Calculated properties

Calculations on V_C near the interface of SiO₂ on the 4H polytype of SiC, (11̄00) face (0.2 Å into the 4H-SiC from interface 1, at a site bonded to 1 O + 3 Si) with hybrid DFT (HSE06) (remark: one site in one model; one charge is only metastable; the defect moves or rebonds away from this site; its rebonding leaves an atom further out short of a bond; this method missed its lab check) yield a Fermi level above the 4H-SiC VBM at which charge states +2 and +1 have equal formation energy of -0.27 eV, a +2/+1 transition level below the CBM of 4H-SiC of 3.40 eV, a (+2/+1) charge transition level above the a-SiO₂ VBM of 1.88 eV, an E_C − E_t (+2/+1, a-SiO₂) of 5.59 eV, a Fermi level above the 4H-SiC VBM at which charge states 0 and -1 have equal formation energy of 3.81 eV and a 0/-1 transition level below the CBM of 4H-SiC of -0.67 eV.